Computed values

| Compound | Space group | System | Functional | Remark | Result |
|---|---|---|---|---|---|
| GaN | - | nearest-neighbor P_N–V_N pair, charge 0, spin 1/2, about Cs symmetry, nucleus: Ga with 2 N at 1.96 Å, 1 P at 2.26 Å and 1 Ga at 2.65 Å, 3.15 Å from the atom with the most spin | r2SCAN on HSE06 geometries | the isotropic part lacks core polarization; in a test radical the isotropic part was over 25% off the all-electron value | ⁶⁹Ga isotropic hyperfine coupling 1005 MHz; b(⁶⁹Ga) (axial hf term, A∥ = a + 2b) 34.2 MHz |
| amorphous phase of In-Ga-Zn-O with 10:1:1 cation stoichiometry | - | O atom (bonded to 3 In; 3.21 Å from the defect) at interstitial H (charge -1; as a hydroxyl; nearest metals Ga at 2.4 Å, In at 2.8 Å, In at 3.0 Å, In at 3.1 Å and In at 3.1 Å) | LAK on r2SCAN geometries | such values missed their lab check; a learned potential made the glass; metals trap two of the electrons, and in HSE06 such forms are almost never as stable as charge +1; includes a lasting rearrangement of the glass | nuclear quadrupole coupling constant C_Q of ¹⁷O 4.56 MHz |
| HfO2 (polar orthorhombic Pca2₁) doped with Mg on 3.12% of the cation sublattice and charge-balanced by vacancies on 1.56% of O sites | - | (001) film at -2% biaxial strain, one quasi-random Hf31MgO63 cell, uniform polarization reversal with the polar and spacer layers swapping roles | DFT (PBEsol) | the same calculation in r2SCAN+rVV10 missed its lab check; real films switch at far lower fields | intrinsic coercive field from the maximum slope of the switching path, forward 16.1 MV/cm; theoretical intrinsic coercivity from the steepest slope of the polarization-reversal path, backward 14.0 MV/cm |
| the gas-phase dissociative ionization e⁻ + Si(iBu)Cl3 → Si(iBu)Cl2⁺ + Cl + 2 e⁻ | - | - | ωB97M-V//ωB97X-D3(BJ) | not checked against measurements | thermochemical threshold at 0 K 11.65 eV |
| InGaZnO4 (amorphous, quench rate = 3 K/ps) | - | O atom (neighbours Ga at 1.85 Å (which has 5 O), Zn at 2.07 Å (5 O), In at 2.12 Å (6 O); H at 2.16 Å; 2.16 Å from the defect) at interstitial H (charge 0; as H on metal; nearest metals Zn at 1.8 Å, Ga at 2.2 Å, Zn at 2.4 Å, Zn at 2.6 Å and Ga at 2.7 Å) | HSE06 on r2SCAN geometries | a learned potential made the glass; this form is never the stable one in HSE06 | one-third of the trace of the ¹⁷O hyperfine tensor -31.2 MHz; ¹⁷O hyperfine principal value (smallest in magnitude) -4.7 MHz; intermediate-magnitude principal value of the ¹⁷O hyperfine tensor -5.3 MHz; principal ¹⁷O hyperfine coupling constant of largest magnitude -83.7 MHz |
| Si (001) (2×1 phase, H-capped elsewhere) | - | band of the Ge-H stretch of GeH2 bonded to two Si (the higher in wavenumber of 2 such; one mode per cell) at the reacting site before the step Cl* + H* → HCl(g) (with both atoms from the first of two neighbouring top atoms that aren't dimerised (SiH-Cl and GeH-H); each site atom also has an outer H), 2.4 nm² cell | r2SCAN+rVV10 | - | vibrational frequency in the harmonic approximation 2153 1/cm; anharmonic frequency (Morse estimate) 2076 1/cm; vibrational wavenumber in the harmonic approximation with hydrogen exchanged for deuterium 1533 1/cm |
| TaP | No. 109 | freestanding [100]-oriented nanowire, 0.78 nm in diameter,, 10 atoms per repeat, as Ta5P5 | r2SCAN meta-GGA | - | average bond length change upon relaxation from the ideal cut -0.3 %; maximum internuclear distance across the wire 7.3 Å |
| gas-phase reaction MoH2Cp2 + B(OH)(OSiH3)2 → MoH(OB(OSiH3)2)Cp2 + H2 | - | second reactant: a molecular model of boron's hydroxyl; surface modeled: silica | ωB97M-V//ωB97X-D3(BJ) | not checked against measurements | enthalpy change from reactants to products at 298 K 5.9 kJ mol⁻¹; Gibbs free energy of reaction at 100 °C and 1 bar 31.1 kJ mol⁻¹; Gibbs free energy of reaction at 200 °C and 1 bar 38.4 kJ mol⁻¹; Gibbs free energy of reaction at 300 °C and 1 bar 45.6 kJ mol⁻¹; Gibbs free energy of reaction at 400 °C and 1 bar 52.6 kJ mol⁻¹ |
| interstitial N at the coincidence interface of Al3Sc(111) with N-terminated WC-type TaN(0001) | - | most stable interstitial site, one solute atom per 0.87 nm², matched at 1:4 surface cells, rotated by 0°, TaN strained by -1.6% and -1.6% | r2SCAN meta-GGA | not checked against measurements; an idealized interface, with no sites tried inside the TaN | segregation energy relative to an interstitial site in bulk Al3Sc (negative = favourable) -0.34 eV |
| monoclinic Hf0.5Zr0.5O2 (P21/c) alloyed with Ti at 6.25% of the metal sites | - | clamped to the polar phase's (001) plane at +2% biaxial strain, in its own lowest orientation, one quasi-random Hf15Zr15Ti2O64 cell | r2SCAN meta-GGA | not checked against measurements | mean static dielectric constant at fixed strain 20.3; static permittivity normal to the film at fixed strain, with its long axis in the film's plane and its twofold axis in the film's plane 23.6; mean electronic dielectric constant 4.80; lowest principal clamped static permittivity ε^S 16.5; ε2^S (static, ε1^S ≤ ε2^S ≤ ε3^S, principal values) 20.6; largest principal static relative permittivity ε^S 23.8 |
| a single Mo adatom on Ru(0001) with Sn in a quarter of its top layer | - | - | transition-state theory on PBEsol | not checked against measurements; the added element's arrangement is assumed; the prefactor is assumed, and may be tenfold off | kex per path, adatom ↔ surface atom (T = 25 °C) 1.9e-21 s⁻¹; kex per path, adatom ↔ surface atom (T = 100 °C) 8.9e-15 s⁻¹; kex per path, adatom ↔ surface atom (T = 250 °C) 3.7e-07 s⁻¹; kex per path, adatom ↔ surface atom (T = 400 °C) 0.0061 s⁻¹ |
| gas-phase dissociation SnH2(OMe2)⁺ → SnH(OMe2) + H⁺ | - | - | ωB97M-V//ωB97X-D3(BJ) | not checked against measurements | D(0 K) 8.92 eV |
| gas-phase electron-impact dissociative ionization CHI3 + e⁻ → H⁺ + CI3 + 2e⁻ | - | - | r2SCAN-D4//ωB97X-D3(BJ) | - | thermochemical threshold at 0 K 17.23 eV |
| breaking of the Si–O bond in the SiO2 model compound Si(OSiH3)(OH)2-OSiH3 by HF combined with HCl under aqueous conditions | - | 3 further explicit waters, etchant at 1 mol/L, its parts already together, associative path | r2SCAN-D4/SMD//B3LYP-D4 | this method missed its lab check | Gibbs free energy of the product complex relative to the separated reactants at 25 °C 6.6 kJ mol⁻¹ |
| P42/nmc tetragonal Hf0.5Zr0.5O2, Ga on 6.25% of cation sites, compensating O vacancies on 1.56% of O sites | - | clamped to the polar phase's (111) plane at +1% biaxial strain, in its own lowest orientation, one quasi-random Hf15Zr15Ga2O63 cell | r2SCAN meta-GGA | the same calculation in r2SCAN+rVV10 missed its lab check; the tetragonal cell is distorted, and is tetragonal only on average | mean static dielectric constant at fixed strain 36.8; zero-frequency out-of-plane permittivity, strain-clamped, with the fourfold axis roughly 55° from the film normal 33.4; lowest principal clamped static permittivity ε^S 19.4; ε2^S (static, ε1^S ≤ ε2^S ≤ ε3^S, principal values) 42.1; largest principal static relative permittivity ε^S 49.0 |
| AlN (wurtzite), In content 33.3% of cation sites | - | (0001) film at 0% biaxial strain, one quasi-random Al32In16N48 cell, uniform polarization reversal through the layered hexagonal structure | r2SCAN+rVV10 | this method missed its lab check; real films switch at far lower fields | intrinsic coercive field from the maximum slope of the switching path, forward 41.7 MV/cm; theoretical intrinsic coercivity from the steepest slope of the polarization-reversal path, backward 42.2 MV/cm |
| baddeleyite-type HfO2 | - | Si_Hf, charge +1, spin 1/2, about C1 symmetry, nucleus: Hf with 7 O at 2.05 to 2.23 Å, 2.19 Å from the atom with the most spin | PBEsol on HSE06 geometries | the isotropic part lacks core polarization | A_iso(¹⁷⁷Hf) -7.98 MHz; axial part (A∥ − A_iso)/2 of the ¹⁷⁷Hf hyperfine tensor 0.40 MHz |
| gaseous BiI | - | name: bismuth monoiodide | B2GP-PLYP-D3(BJ)//ωB97X-D3(BJ) | not checked against measurements; a ground state's spin is unsure | adiabatic electron affinity 1.72 eV |
| Si–N bond cleavage by aqueous OH⁻ in the silicon nitride cluster model Si(OH)3-NH2 | - | 1 further explicit water, etchant at 1 mol/L, associative path | B3LYP-D4/C-PCM | this method missed its lab check; with so few waters the separated reactants lie too high, so the etchant seems too reactive; ωB97M-V's Si-N barriers are far below those from measured etch rates | Gibbs free energy increase at 25 °C between the two points that define the ωB97M-V barrier 60.5 kJ mol⁻¹ |
| N at the coincidence interface of Ru(0001) with two sheets of graphene | - | one solute atom per 0.82 nm², matched at 13:16 surface cells, rotated by 13.9°, graphene strained by -1% and -1% | r2SCAN+rVV10 | not checked against measurements; an idealized interface, with no sites tried inside the graphene; may not be fully relaxed | free-surface segregation energy from an interstitial site in bulk Ru (negative if bound) (solute on the graphene fracture surface) 2.67 eV |
| TiBr4(ads) + AlI2(ads) → AlBrI2(ads) + TiBr3(ads) on Al-terminated γ-TiAl(110) | - | - | harmonic transition-state theory on r2SCAN+rVV10//rev-vdW-DF2 | the same calculation in rev-vdW-DF2 missed its lab check on barriers; the energy of spin polarization is rev-vdW-DF2's; the slab's lower magnetic state isn't used; further bonds break past the saddle | lg(kf/s⁻¹) at 200 °C, site-normalised, unit coverages 9.4; lg(kf/s⁻¹) at 300 °C, site-normalised, unit coverages 10.0; lg(kf/s⁻¹) at 400 °C, site-normalised, unit coverages 10.4; log₁₀(k_−1/s⁻¹), reverse step, per site with θ = 1 for each reacting adsorbate, T = 300 °C 12.0 |
| pristine CoSi2(111) terminated by a complete Si–Co–Si triple layer | - | surface Si atom (bonded to 4 Co and 3 Si, and to W of the adsorbate; 1.6 Å below the adsorbate-free surface's top heavy atom) beside reacted WCl5 (split into Cl2W (on Co and Si), 2 × Cl (on Si) and Cl (on Co and Si)), coverage 0.91 per nm² | r2SCAN ΔSCF on r2SCAN+rVV10 geometries | its lab check passed, but had no case like this; other products may be lower | Si 2p3/2 BE (vs. EF, one-point calibration to experiment) 99.35 eV; EB(Si 2p3/2) − EB(substrate Si 2p3/2) -0.04 eV; initial-state component of the Si 2p3/2 binding energy shift with respect to the substrate line 0.01 eV; final-state contribution to the Si 2p3/2 core-level shift relative to the substrate peak -0.05 eV |
| the gas-phase reaction Ti(NHMe)(NMe2)3 → TiH(NMe2)3 + HN=CH2 | - | - | PBE0-D3(BJ) | - | size of the imaginary frequency along the reaction coordinate at the transition state 164 1/cm; r‡(C···H), breaking 2.325 Å; r‡(Ti···N), breaking 2.394 Å; RTS(Ti-H) for bond formation 1.768 Å |
| a-TiO2 (4.1 OH/nm²) | - | reaction C6H6N* + H2O → aniline + OH* at a full inhibitor layer of aniline (bound by aniline + OH* → C6H6N* + H2O; 2.7 per nm²), 1.46 nm² cell, gas at 10 Pa | transition-state theory on r2SCAN+rVV10 | this method missed its lab check on layers' densities and losses; one patch of a glass that a learned potential made | −kB d ln k_des/d(1/T) of the gaseous product at 250 °C 0.79 eV; log10 of the frequency factor for desorption of the gaseous product in s⁻¹ at 250 °C 18.1; log10 k in s⁻¹ for the product desorption step at 250 °C 10.5 |